- InGaZnO4 quenched into the amorphous state at 3 K ps⁻¹, O atom (bonded to 1 Ga and 2 Zn at 1.79 to 2.02 Å), undefected host, quenched structure no. 7: r²SCAN with semicore states (remark: such values missed their lab check; a learned potential made the glass) ¹⁷O NMR quadrupolar coupling parameter C_Q 4.78 MHz